Simulation summary

* clean W(100), one impact of a neutral 15 eV He atom, incident along the normal, on a line that passes 1.16 Å from W at the top and 1.63 Å from W at the top, slab at 0 K, at the moment of the greatest force on the projectile: RPBE on r2SCAN geometries (remark: not checked against measurements; one trajectory, not a mean) relative potential energy (reference: substrate at rest, projectile far from the surface) 12.18 eV
* (0001) facet of a graphite crystal, one impact of a neutral 5 eV Ar atom, configuration of maximum force on the projectile, approach at 45° from perpendicular, extrapolated incoming path passing two first-layer C atoms at 2.00 and 1.01 Å, target temperature 0 K: r2SCAN+rVV10 on r2SCAN geometries (remark: not checked against measurements; one trajectory, not a mean) relative potential energy (reference: substrate at rest, projectile far from the surface) 1.79 eV
* clean Pt(111), one impact of a neutral 14.3 eV Xe atom, configuration of maximum force on the projectile, approach at 45° from perpendicular, extrapolated incoming path passing two first-layer Pt atoms at 0.44 and 1.89 Å, target temperature 0 K: DFT-r2SCAN (remark: not checked against measurements; one trajectory, not a mean) relative potential energy (reference: substrate at rest, projectile far from the surface) 6.99 eV
* clean m-HfO₂(1̄11), one impact of a neutral 25 eV Ar atom, incident along the normal, on a line that passes 0.80 Å from O 1.2 Å below the top and 1.59 Å from Hf 1.2 Å below the top, slab at 0 K, at the moment of the greatest force on the projectile: r2SCAN+rVV10 on r2SCAN geometries (remark: not checked against measurements; one trajectory, not a mean) relative potential energy (reference: substrate at rest, projectile far from the surface) 12.83 eV